DFT results

| Formula | Symmetry | System | Theory | Remark | Result |
|---|---|---|---|---|---|
| MgB$_2$GeN$_4$ | I$\bar{4}$2m, No. 121 | under an applied pressure of 8 GPa | DFT-r2SCAN | - | lowest q = 0 optical phonon frequency ν$_{opt}$ (minus sign if imaginary) 329.9 cm^-1; average high-frequency dielectric constant 4.966; long-wavelength index of refraction (isotropic average) 2.228; birefringence Δn (n$_e$ − n$_o$) 0.097 |
| Pt$_3$Ru | Cmmm, No. 65 | - | BEEF-vdW | - | lowest q = 0 optical phonon frequency ν$_{opt}$ (minus sign if imaginary) 75.85 cm^-1 |
| V$_2$Cu$_2$MgBaO$_8$ | P$\bar{3}$, No. 147 | - | r2SCAN+D3(BJ)-ATM | - | lowest q = 0 optical phonon frequency ν$_{opt}$ (minus sign if imaginary) 76.16 cm^-1; average high-frequency dielectric constant 5.429; long-wavelength index of refraction (isotropic average) 2.330 |
| Mo$_2$NbTa | P4/mmm, No. 123 | - | DFT-PBEsol | - | lowest q = 0 optical phonon frequency ν$_{opt}$ (minus sign if imaginary) 119.2 cm^-1; phonon resistivity ρ$_{ph}$ perpendicular to c at room temperature 4.368 uOhm cm; phonon-limited resistivity along the c axis at room temperature 4.515 uOhm cm; total EPC strength λ 0.266; electronic mean free path at room temperature 16.01 nm |
| TaAgPtZn | I-4m2 | - | DFT-PBEsol | - | lowest q = 0 optical phonon frequency ν$_{opt}$ (minus sign if imaginary) 107.3 cm^-1 |
| Hf$_2$NaN$_3$ | P$\bar{3}$m1, No. 164 | (0001) biaxial strain, ε$_∥$ = +1%, ε$_⊥$ = 0 | BLYP | - | lowest q = 0 optical phonon frequency ν$_{opt}$ (minus sign if imaginary) 56.43 cm^-1 |
| PdSb2 | Fm-3m | - | HSEsol | - | lowest q = 0 optical phonon frequency ν$_{opt}$ (minus sign if imaginary) 112.9 cm^-1 |
| Hf2V3Co | R-3m | +1% uniaxial strain along [11-20] | DFT-HSE06 | - | lowest q = 0 optical phonon frequency ν$_{opt}$ (minus sign if imaginary) 31.47 cm^-1 |
| B$_2$CS | I$\bar{4}$2d, No. 122 | - | SevenNet-l3i5 (machine-learned potential) | - | lowest q = 0 optical phonon frequency ν$_{opt}$ (minus sign if imaginary) 386.8 cm^-1 |
| β-molybdenum digermanide | I4/mmm, No. 139 | uniaxially strained by -1.2% along [100] | DFT-HSE06 | - | lowest q = 0 optical phonon frequency ν$_{opt}$ (minus sign if imaginary) 194.3 cm^-1 |
| Ru$_2$TbB$_2$ | I4/mmm, No. 139 | - | DFT-HSE06 | - | lowest q = 0 optical phonon frequency ν$_{opt}$ (minus sign if imaginary) 91.47 cm^-1 |
| CrHf$_4$ | I4/m, No. 87 | at the lattice parameters of Ta$_4$Cr | DFT-PBEsol | - | lowest q = 0 optical phonon frequency ν$_{opt}$ (minus sign if imaginary) 59.12 cm^-1 |
| AlZn$_3$ | P$\bar{6}$m2, No. 187 | - | DFT-PBEsol | - | lowest q = 0 optical phonon frequency ν$_{opt}$ (minus sign if imaginary) 42.74 cm^-1 |
| CuRuMo$_2$ | P4mm, No. 99 | - | PET-OMAD-S (machine-learned potential) | - | lowest q = 0 optical phonon frequency ν$_{opt}$ (minus sign if imaginary) 105.5 cm^-1 |
| HgZn$_3$Ca$_4$As$_4$ | P1, No. 1 | - | MACE-MPA-0 (machine-learned potential) | - | lowest q = 0 optical phonon frequency ν$_{opt}$ (minus sign if imaginary) 36.10 cm^-1 |
| VSnTa$_2$S$_8$ | Pmm2, No. 25 | - | r2SCAN+D3(BJ) | - | lowest q = 0 optical phonon frequency ν$_{opt}$ (minus sign if imaginary) 17.58 cm^-1 |
| SrVZnF6 | P312 | - | DFT-HSE06 | - | lowest q = 0 optical phonon frequency ν$_{opt}$ (minus sign if imaginary) 103.7 cm^-1 |
| SnGe$_8$Pb$_3$ | Pmm2, No. 25 | - | DFT-PBEsol | - | lowest q = 0 optical phonon frequency ν$_{opt}$ (minus sign if imaginary) 10.36 cm^-1 |
| AgRu7 | P4/mmm | - | DFT-r2SCAN | - | lowest q = 0 optical phonon frequency ν$_{opt}$ (minus sign if imaginary) 70.62 cm^-1 |
| InNi$_2$Ta | Fm$\bar{3}$m, No. 225 | - | DFT (LDA) | - | lowest q = 0 optical phonon frequency ν$_{opt}$ (minus sign if imaginary) 143.5 cm^-1 |
| SnMgAg | I4mm, No. 107 | - | DFT-PBEsol | - | lowest q = 0 optical phonon frequency ν$_{opt}$ (minus sign if imaginary) 60.25 cm^-1; phonon resistivity ρ$_{ph}$ perpendicular to c at room temperature 11.13 uOhm cm; phonon-limited resistivity along the c axis at room temperature 13.09 uOhm cm; total EPC strength λ 0.700; electronic mean free path at room temperature 8.308 nm |
| AuFrS | Cmcm, No. 63 | - | PET-MAD-S 1.6+D3(BJ) (machine-learned potential) | doubtful: it relaxed to a cell whose proportions differ from the given one's by over 8% | lowest q = 0 optical phonon frequency ν$_{opt}$ (minus sign if imaginary) 23.78 cm^-1 |
| NbRu5 | Cmmm | - | DFT-PBEsol | - | lowest q = 0 optical phonon frequency ν$_{opt}$ (minus sign if imaginary) 121.4 cm^-1 |
| InGa3P2As2 | Pm | - | DFT-r2SCAN | - | lowest q = 0 optical phonon frequency ν$_{opt}$ (minus sign if imaginary) 47.53 cm^-1 |
| InCuZr | P6$_3$mc, No. 186 | - | HSE12s | - | lowest q = 0 optical phonon frequency ν$_{opt}$ (minus sign if imaginary) 103.8 cm^-1 |
| AlGa$_4$P$_3$As$_2$ | R3m, No. 160 | (10$\bar{1}$0) biaxial strain, ε = +3% | DFT-r2SCAN | - | lowest q = 0 optical phonon frequency ν$_{opt}$ (minus sign if imaginary) 49.43 cm^-1 |
| Hg$_3$Mg$_5$S$_8$ | P3m1, No. 156 | - | DFT-r2SCAN | - | lowest q = 0 optical phonon frequency ν$_{opt}$ (minus sign if imaginary) 17.72 cm^-1 |
| BiMg$_4$AsN$_6$ | Cm, No. 8 | - | DFT-r2SCAN | - | lowest q = 0 optical phonon frequency ν$_{opt}$ (minus sign if imaginary) 135.0 cm^-1; average high-frequency dielectric constant 5.434; long-wavelength index of refraction (isotropic average) 2.331 |
| CdSe (cadmium selenide) | P2$_1$/m, No. 11 | under an applied pressure of 1.5 GPa | DFT-r2SCAN | - | lowest q = 0 optical phonon frequency ν$_{opt}$ (minus sign if imaginary) 30.25 cm^-1 |
| AlInTe$_3$ | Cmc2$_1$, No. 36 | - | DFT (LDA) | - | lowest q = 0 optical phonon frequency ν$_{opt}$ (minus sign if imaginary) 25.17 cm^-1 |
| Sr$_2$Ca$_2$SbBiO | I4mm, No. 107 | uniaxially strained by +2% along [001] | DFT-r2SCAN | - | lowest q = 0 optical phonon frequency ν$_{opt}$ (minus sign if imaginary) 63.94 cm^-1 |
| beta-tin | - | - | PET-MAD-S 1.6 (machine-learned potential) | - | lowest q = 0 optical phonon frequency ν$_{opt}$ (minus sign if imaginary) 40.62 cm^-1 |